| formula | space group | case | method | remark | surface energy γ [J/m2] |
|---|---|---|---|---|---|
| Hf$_{2}$Pt$_{3}$Pd | P4mm | (110)-oriented surface, film thickness 7.2 Å | PBEsol | - | 1.64 |
| NbRu3Ge2 | P4/mmm | (110) surface, 6.3 Å film | MACE-MPA-0 (machine-learned potential) | - | 1.64 |
| CuGaTe$_{2}$ | P3m1 | (11-20)-oriented surface, film thickness 6.4 Å | LDA | doubtful: it includes the strain energy of another functional's geometry | 0.40 |
| Co$_{3}$PtNi$_{2}$ | C2/m | (110)-oriented surface, film thickness 9.7 Å | LDA | doubtful: it includes the strain energy of another functional's geometry | 3.33 |